Formula, Symmetry, Case, Method, Result
Y₅Te₄Se(310) surface, No. 87, -, r2SCAN+rVV10, specific surface energy 0.65 J/m2
VBO4, I-4, -, hybrid DFT (HSE06), calculated min. direct gap 4.50 eV
MgZn₂S₃, No. 36, -, hybrid DFT (HSE06), calculated min. direct gap 3.88 eV
Hf4TiN5, R-3m, interstitial N, DFT (r2SCAN), N–host binding energy for a single guest atom -2.53 eV; volume occupied by a single inserted N atom 13.3 Å³; change in total magnetization of the cell upon insertion of one N atom 0.00 μB
Ca7MgTi8O24, I-4m2, (114) surface, DFT (r2SCAN), specific surface energy 1.23 J/m2
Y₁₅FeO₁₆(O₂)₈, No. 8, -, DFT (r2SCAN), shear modulus 52 GPa; E 141 GPa
Tl₃NbTe₄(110) surface, No. 217, -, DFT (r2SCAN), "molecular H₂O adsorption energy (DFT, r2SCAN) -0.33 eV"
T2-MgAl₂C₂, -, -, "the study of doping limits (r2SCAN, against HSE06's band edges)", "EC − EF at the n-type doping limit 0.22 eV; p-type Fermi level limit above Ev -0.08 eV; higher of the two doping limits, each measured into the gap from its band edge 0.22 eV"